Computed values

According to r2SCAN meta-GGA, europium oxysulfate (Eu2O2(SO4)) (space group C2/c) has an average Bader volume per Eu atom of 15.1 Å^3, an average Bader volume per S atom of 3.3 Å^3 and an average Bader volume per O atom of 13.1 Å^3.
According to r²SCAN+rVV10, La2AsP (space group P4/mmm) has a V/N of 28.6 Å³/atom.